Formula & Symmetry & System & Functional & Remark & Result \\
\hline
LaPdAuSn2 & P21/m & (010)-oriented surface, film thickness 4.6 Å & HISS+SOC & - & work function 4.38 eV \\
CaPdAgSi2 & I-4m2 & (100) surface, 8.4 Å film & LDA & doubtful: it includes the strain energy of another functional's geometry & surface energy 1.38 J m⁻² \\
V5B2C & I4/mcm & - & PBEsol & - & DOS within ~0.4 eV of EF 0.491 states/eV per atom \\
GaAl3P3As & P3m1 & (11-20)-oriented surface, film thickness 7.8 Å & LDA & - & ionization energy 5.80 eV \\
Ti2Cu3Al & P63/mmc & neutral Al vacancy, 36-atom cell & r2SCAN+D3(BJ)-ATM & - & DOS within ~0.4 eV of EF 0.667 states/eV per atom; spin polarization P close to the Fermi level 15.29 %; highest spin moment of any atom 1.234 μ_B \\
ZrS2 & P63mc & Cl incorporated on the S sublattice (site 1 of 2), 1/16 substitution & LDA & doubtful & total spin moment per cell 0.000 μ_B; highest spin moment of any atom 0.000 μ_B \\
ZrAu2Ga & Fm-3m & - & GAM & - & average volume per atom 18.7 A^3/atom \\
AuBi & Fddd & (010)-oriented surface, film thickness 9.1 Å & r2SCAN+SOC & - & work function 4.44 eV \\
BaSr2AlO4F & I4/mcm & - & HSE06 & - & calculated widest DOS gap near the Fermi level EF 6.132 eV; calculated ε(lowest unoccupied) − ε(highest occupied) 6.132 eV \\
Ti2Ag & I4/mmm & Au incorporated on the Ti sublattice, 1/18 substitution & r2SCAN & - & substitutional energy -0.13 eV \\
Au2GaSn2 & Cmc21 & (010) surface, 13.0 Å film & vdW-DF-cx & - & DOS within ~0.2 eV of EF 0.326 states/eV per atom \\
FeIrGa & P-62m & neutral Ir antisite on the Ga site, relative to the pure elements, supercell of 27 atoms & r2SCAN & - & formation energy 0.97 eV \\
Rh3Cu5 & R-3m & neutral Rh antisite on the Cu site (site 3 of 3), supercell size: 32 atoms & HSE06 & - & DOS within ~0.4 eV of EF 0.633 states/eV per atom \\
LaCuGa & P-62m & (10-10)-oriented surface, film thickness 6.1 Å & r2SCAN+SOC & - & DOS within ~0.2 eV of EF 0.817 states/eV per atom \\
Y3PTe2 & - & thin film exposing the (10-10) face, slab thickness of about 11 Å, indexed in the ordered cell, Te atoms nearest the surface replaced with S & HSE06 & - & work function 3.21 eV \\
CrGe2 & Pnma & (001)-oriented surface, film thickness 16.3 Å & PBEsol & - & DOS within ~0.2 eV of EF 0.442 states/eV per atom; spin polarization P close to the Fermi level -1.93 %; highest spin moment of any atom 2.677 μ_B \\
Fe3CoP4 & Pm & Mn incorporated on the Co sublattice, 1/4 substitution & PBEsol & - & lattice parameter a 5.059 Å; b-axis lattice constant 3.070 Å; cell length c 5.656 Å; average distance from the dopant site to its 10 nearest neighbors 2.436 Å; relative change in volume per atom 0.146 % \\
TiAl2 & P2/m & - & HSE06 & - & calculated bandgap energy 0.00 eV \\
CuMoO4-III & P-1 & - & HISS & not the ground state & calculated widest DOS gap near the Fermi level EF 3.389 eV; calculated ε(lowest unoccupied) − ε(highest occupied) 3.389 eV; highest spin moment of any atom 0.802 μ_B \\
Ta2Mo4C3 & C2/m & - & r2SCAN & - & DOS within ~0.4 eV of EF 0.424 states/eV per atom \\
InGa7Se4S4 & Pm & As substituting for Se (site 3 of 4), 1 in 8 & rVV10 & - & substitutional energy 1.31 eV \\
La2ScTiO6 & P21/c & - & r2SCAN & - & net magnetization 0.10 Bohr magnetons per atom \\
AgAl3As2Se2 & P-4m2 & - & PET-MAD-S 1.6 (machine-learned potential) & - & stiffness matrix element C44 32.82 GPa; ν_VRH 0.301 \\
MgCu3Zn9 & P-1 & neutral Mg antisite on the Zn site (14-fold site), supercell size: 26 atoms & HSEsol & - & DOS within ~0.4 eV of EF 0.238 states/eV per atom \\
Mn5Fe & Cmmm & (100)-oriented surface, film thickness 10.5 Å & MEAM (force field) & - & surface energy 1.70 J m⁻² \\
Ni8Sb & I4/mmm & neutral Ni vacancy (next to 11 Ni and 1 Sb), supercell size: 27 atoms & MVS & - & DOS within ~0.4 eV of EF 1.247 states/eV per atom; spin polarization P close to the Fermi level -70.45 %; total spin moment per cell 12 μ_B; highest spin moment of any atom 0.710 μ_B \\
Rh4CoAl5 & P4/mmm & - & LDA & - & net magnetization 0.00 Bohr magnetons per atom \\
Cu2AgSn3Sb3 & R3 & - & r2SCAN+rVV10 & - & average volume per atom 23.5 A^3/atom \\
Sc3Zn7Ga2 & C2/m & - & MACE-MPA-0 (machine-learned potential) & - & formation energy per atom -0.29 eV per atom \\
La3O4At & P4/mmm & Ba incorporated on the La sublattice (4-fold site), 1/12 substitution & r2SCAN & - & total spin moment per cell 1 μ_B; highest spin moment of any atom 0.136 μ_B \\
PtAu & P63/mmc & (10-10)-oriented surface, film thickness 9.7 Å & r2SCAN & - & nearest-neighbor distance averaged over all atoms 2.751 Å; extent of the slab's atomic coordinates along the surface normal 7.630 Å; shortest interatomic distance d_min 2.698 Å \\
Cu2ZnSiSe2Te2 & Fmm2 & - & r2SCAN & - & directional harmonic mean hole mass ⟨1/mh*⟩⁻¹ 0.237 m₀ \\